amorphous In-Ga-Zn oxide (In:Ga:Zn = 1:3:2), O atom (bonded to 2 In and 1 Ga; 2.83 Å from the defect) at interstitial H (charge -1; as a hydroxyl; nearest metals Zn at 2.4 Å, Zn at 2.5 Å, Zn at 2.8 Å, In at 2.9 Å and Ga at 2.9 Å) | LAK on r2SCAN geometries (remark: such values missed their lab check; a learned potential made the glass; metals trap two of the electrons, and in HSE06 such forms are almost never as stable as charge +1) | quadrupole coupling C_Q of ¹⁷O: 4.05 MHz
fcc Rh(111) capped with a thin melt-quenched TiN layer, layer coverage 44 nm⁻², mean over 2 configurations, surface supercell area 100 Å² | r2SCAN (remark: not checked against measurements; a learned potential made the layer; so thin a layer can crystallize, which makes the result depend on the cell) | fraction of reflected electrons that keep their in-plane wavevector: 0.43 | fraction of electrons reflected into another band: 0.46
Si(100)-2×1 surface saturated with H–Si–Si–OH dimers, all oriented the same way within a row, O atom (in Cl2MoO2; bonded to Mo) of reacted MoO2Cl2 (inserted into a surface Si-Si bond), adsorbed at a surface density of 0.85 × 10¹⁴ per cm² | r2SCAN ΔSCF on r2SCAN+rVV10 geometries (remark: not checked against measurements; other products may be lower) | initial-state part of the O 1s shift (relative to O bonded to Mo in gaseous MoO2Cl2): -0.32 eV
β-Si3N4(0001) with 6.0 NH2 and 6.0 NH per nm², reaction N-Hf(NEtMe)3* + NH3 + NH3 → N-Hf(NH2)(NEtMe)2* + HNEtMe + NH3 (co-reactant's ligand exchange; following N-H* + Hf(NEtMe)4 → N-Hf(NEtMe)3* + HNEtMe; the grafted Hf is bonded to one NH and one NH2 of the surface), 1.50 nm² cell | ωB97M-V//r2SCAN+rVV10 (remark: not checked against measurements) | co-adsorption energy of both molecules before reaction (negative if bound): -0.83 eV | reaction energy (from the separated reactants to the separated products): 0.41 eV | reaction energy (from the separated reactants to the separated products, at the best site found): -0.10 eV | reaction energy (from the separated reactants to the adsorbed products, before desorption): -0.42 eV | desorption energy of both gaseous products: 0.84 eV
reaction Ta(N(CH3)2)5* + H* → Ta(N(CH3)2)4* + HN(CH3)2* on Si-terminated TaSi2(10-12) | rev-vdW-DF2 (remark: this method puts whole depositions too far uphill) | reaction energy (each species adsorbed separately): -1.60 eV
gaseous AlCl(OSiH3), name: chloro(siloxo)aluminium | binary-encounter-Bethe (BEB) theory on Hartree-Fock orbitals with an ωB97M-V threshold (remark: not checked against measurements) | peak total electron-impact ionization cross section: 11.1 Å² | electron energy at the peak of the ionization cross section: 68 eV
amorphous SiO2 surface with 4.1 OH groups per nm², band of the antisymmetric Si-Cl stretch of Cl bonded to Si (mixed with the motion of the slab's own bonds; the higher in wavenumber of 2 such; one mode per cell) at the reacting site after the step O-H* + SiCl4 → O-SiCl3* + HCl, in-plane cell area of 1.5 nm² | PBEsol (remark: not checked against measurements; one small patch, and a learned potential made the glass; the product may have lower forms; less sure, as it couples to atoms that were held; rough, from few k-points) | infrared intensity (per cell, summed over both in-plane directions): 130 km/mol
pristine rutile SnO2(110), surface Sn atom (bonded to 5 O, and to Cl of the adsorbate; 1.3 Å below the adsorbate-free surface's top heavy atom; one of 2 alike) beside the adsorbed product of the step MoO2Cl2 → MoO2Cl* + Cl*, adsorbed at a surface density of 0.78 × 10¹⁴ per cm² | r2SCAN+rVV10 (remark: the product may have lower forms) | shortest bond length Sn-O: 2.07 Å | longest bond length Sn-O: 2.12 Å | bond length Sn-Cl (to the adsorbate): 2.35 Å
substitutional O on one Sc site 4.8 Å below the Sc-terminated ScSi(010) surface, axes c < a < b, O relaxes off the site | BEEF-vdW on rescaled rev-vdW-DF2 geometries (remark: the same calculation in rev-vdW-DF2 missed its lab check on pure metals) | substitution energy (O taken from gaseous H2O minus H2, Sc returned to solid Sc): 2.37 eV
bare Ru(0001) substrate, ordered monolayer of the carboxylic acid C12H24O3 (R-COOH → RCOO* + ½ H2, R = 11-hydroxyundecyl), molecular coverage 3.97 nm⁻², 1 per periodic cell | optB88-vdW on rev-vdW-DF2 geometries (remark: this kind of calculation missed its lab check; such changes were mostly too negative; noisy by about 0.05 eV) | change in work function on coating: -2.63 eV
amorphous gallium zinc oxide (5:1 Ga:Zn) with one O replaced by N, in place of an O atom that had three Ga nearest neighbors at 1.86, 1.89 and 1.98 Å | HSE06 (relaxed in HSE06) (remark: a learned potential made the glass; not checked against measurements, and a related check on crystals missed; one site in one model; may include the glass's own relaxation) | transition level below conduction band (+1/0): 1.92 eV | transition level below conduction band (0/-1): 1.64 eV | transition level above valence band (+1/-1): 1.56 eV | transition level above valence band (+1/0): 1.42 eV | transition level above valence band (0/-1): 1.70 eV
GaN, nearest-neighbor Sc_Ga–H_i pair, charge -1, Cs symmetry, local vibrational mode: the 2nd highest of 4 | r2SCAN | harmonic wavenumber: 1372 cm-1 | harmonic wavenumber (D in place of the defect's H): 996 cm-1
the reaction AlH2(Me-amd)* → AlH2* + Me-amd* on Al/Ir-terminated IrAl(110), Me-amd: N,N'-dimethylacetamidinate | harmonic transition-state theory on r2SCAN+rVV10//rev-vdW-DF2 (remark: the same calculation in rev-vdW-DF2 missed its lab check on barriers; a bond is so stretched that an adsorbate may be little more than its pieces; the barrier may be far too high, as the path may not begin at the reactant's lowest pose; DFT didn't follow the whole path) | log10 of the forward rate constant in s⁻¹ (200 °C): -11.2 | log10 of the forward rate constant in s⁻¹ (300 °C): -7.5 | log10 of the forward rate constant in s⁻¹ (400 °C): -4.9 | log10 of the backward rate constant in s⁻¹ (300 °C, per site at unit coverages): 3.2
bare Mo(110) substrate, ordered monolayer of the phosphonic acid C12H24F3O3P (R-PO(OH)2 → RPO3H* + ½ H2, R = 12,12,12-trifluorododecyl), molecular coverage 4.77 nm⁻², 1 per periodic cell | optB88-vdW on rev-vdW-DF2 geometries (remark: this kind of calculation missed its lab check; such changes were mostly too negative; noisy by about 0.05 eV) | change in work function on coating: -1.16 eV
the reaction Ir(EtCp)(cod)* → Ir(cyclo[CCH2CH2CHCHCH2CH2CH])(EtCp)* + H* on Ir(211), cod: 1,5-cyclooctadiene | rev-vdW-DF2 | C-H distance in the transition state (breaking bond): 1.40 Å | magnitude of the transition state's imaginary frequency (rigid slab): 713 cm-1 | net Bader charge on the adsorbate in the transition state: -0.20 e | zero-point correction to the forward barrier: -0.15 eV
neodymium-doped tetragonal Hf0.5Zr0.5O2 (space group P42/nmc) with Nd on 18.8% of its cation sites and compensating vacancies on 4.69% of its O sites, zero external stress, random alloy modelled by one Hf13Zr13Nd6O61 SQS | r2SCAN (remark: the same calculation in r2SCAN+rVV10 missed its lab check; the tetragonal cell is distorted, and is tetragonal only on average; the cell is held, and may deform if free; nearer to cubic than to tetragonal) | mean static permittivity (at fixed strain): 30.7 | lowest principal static permittivity (at fixed strain): 27.4 | middle principal static permittivity (at fixed strain): 31.0 | highest principal static permittivity (at fixed strain): 33.6
sinoite (Si2N2O), nearest-neighbor v_O–v_Si pair, charge 0, spin 1, about C1 symmetry, nucleus: Si with 1 O at 1.64 Å and 3 N at 1.71 to 1.74 Å, 4.55 Å from the atom with the most spin | HSE06 (remark: the ground state is unsure) | net spin on the atom (in its Voronoi cell): 0.014 electrons | net s spin on the atom (in its PAW sphere): -0.002 electrons | net p spin on the atom (in its PAW sphere): -0.003 electrons | net d spin on the atom (in its PAW sphere): 0.010 electrons
beta-Ga2O3 (space group C2/m), C_i defect, charge +3, spin 1/2, about Cs symmetry, nucleus: Ga with 6 O at 1.92 to 2.10 Å, 4.59 Å from the atom with the most spin | PBEsol on HSE06 geometries (remark: this charge is never the stable one; the isotropic part lacks core polarization) | isotropic ⁶⁹Ga hyperfine coupling a: 49.0 MHz | axial ⁶⁹Ga hyperfine coupling b (A∥ = a + 2b): 1.00 MHz
InGaZnO4 in the amorphous state, Zn atom (neighbours O at 1.95, 2.00, 2.11, 2.16 and 2.17 Å; nearest metal In at 3.16 Å; 4.5 Å from the defect) at interstitial H (charge 0; as H on metal; nearest metals Zn at 1.8 Å, Zn at 2.4 Å, Ga at 2.4 Å, In at 2.5 Å and In at 2.9 Å) | LAK on r2SCAN geometries (remark: a learned potential made the glass; the isotropic part lacks core polarization; this form is never the stable one in HSE06) | isotropic ⁶⁷Zn hyperfine coupling: -3.2 MHz | principal ⁶⁷Zn hyperfine value (smallest in size): -0.7 MHz | principal ⁶⁷Zn hyperfine value (middle in size): -3.8 MHz | principal ⁶⁷Zn hyperfine value (largest in size): -5.1 MHz
gas-phase dissociative ionization e⁻ + Si(nPr)(OMe)2 → Si(OMe)2⁺ + nPr + 2 e⁻ | B2GP-PLYP-D3(BJ)//ωB97X-D3(BJ) (remark: not checked against measurements) | thermochemical threshold energy at 0 K: 9.96 eV
the reaction SiClCH3* → CH3* + SiCl* on Si-terminated CoSi2(111) | optB88-vdW//rev-vdW-DF2 (remark: not checked against measurements) | reaction energy (each species adsorbed separately): 0.28 eV
gas-phase reaction of Ru(CO)4 with SiH2Cl2 giving the oxidative-addition product RuH(SiHCl2)(CO)4 | r2SCAN-D4//ωB97X-D3(BJ) (remark: the same calculation in ωB97M-V missed its lab check on transition metals' reaction enthalpies) | reaction enthalpy at 298 K: -145.1 kJ/mol
the reaction HI* + O* → OH* + I* on Si-terminated MnP-type RhSi(011) (axes b < a < c) | rev-vdW-DF2 (remark: not checked against measurements) | reaction energy (each species adsorbed separately): -2.34 eV
4-formula-unit SrTiO3 perovskite supercell with 1 Zr substituted for Ti, -2% biaxially strained (110) layer, P1 symmetry, pseudocubic setting with a ≤ b, single domain, fixed cell at 0 K | PBEsol (remark: the same calculation in r2SCAN+rVV10 missed its lab check; for one orientation of the dopants; the cell is polar, so this may be a frozen ferroelectric's response; r2SCAN+rVV10 missed a lab check of how strain shifts anatase's soft mode; omits the quantum motion that keeps real SrTiO3 non-polar) | polarization induced by 1 MV/cm (normal to the film, in the softer sense): 7.80 μC/cm² | energy density stored at 1 MV/cm (normal to the film, in the softer sense): 4.45 J/cm³
MoN (space group Pnma), Ag on N's site, rich limits set by the pure elements or spontaneous vacancies, ignoring other compounds | r2SCAN (remark: not checked against measurements; the perfect host can distort, which makes this less sure) | solution energy (Mo-rich, Ag from bulk Ag): 7.02 eV | solution energy (N-rich, Ag from bulk Ag): 8.04 eV
dissociative electron capture by gaseous SbHCl to give SbH⁻ and atomic chlorine | B2GP-PLYP-D3(BJ)//ωB97X-D3(BJ) (remark: not checked against measurements) | thermochemical threshold energy at 0 K: 1.92 eV
gas-phase ligand-exchange reaction SiH2Cl2 + BH3 → SiH3Cl + BH2Cl | PW6B95-D3(BJ)//ωB97X-D3(BJ) (remark: not checked against measurements) | activation enthalpy at 298 K (from separated reactants, singlet path): 26.9 kJ/mol
an extra K atom in amorphous Si2N2O, Fermi level at mid-gap | HSE06 on r2SCAN geometries (remark: not checked against measurements; a learned potential made the glass; the guest binds to a flaw of the glass in some cells) | most stable charge state: 1 e
bare RuAl(110) surface, O atom (bonded to H and O) of intact adsorbed H2O2, adsorbed at a surface density of 1.00 × 10¹⁴ per cm² | r2SCAN on r2SCAN+rVV10 geometries (remark: at best metastable, as a reacted form is lower) | Bader charge of O (ground state): -0.61 e | Bader charge of O (with the core hole, counting its charge): -0.54 e | adsorbate's gain of Bader electrons with the core hole (which overstates the charge transfer): 0.86
sodium interstitial in amorphous InGaZnO4, EF at midgap | r2SCAN+rVV10 on r2SCAN geometries (remark: not checked against measurements; a learned potential made the glass) | most stable charge state: 1 e
copper interstitial in amorphous Ge2As3Se5, charge state 0, averaged over the lowest-energy site in each cell | r2SCAN (remark: a learned potential made the glass; the guest binds to a flaw of the glass in some cells; charge or spin leaves the guest in some cells) | Bader charge of Cu: 0.39 e | net spin moment: 1 μB
3C-SiC (space group F-43m), v_Si defect, 3C polytype, charge +1, spin 1/2, about C2v symmetry, nucleus: Si with 4 C at 1.86 to 1.90 Å, 3.72 Å from the atom with the most spin, mean of 4 alike | PBEsol on HSE06 geometries (remark: a lower, rearranged state exists; the state is in doubt; may be spin-contaminated; the isotropic part lacks core polarization) | isotropic ²⁹Si hyperfine coupling a: -3.99 MHz | axial ²⁹Si hyperfine coupling b (A∥ = a + 2b): -0.17 MHz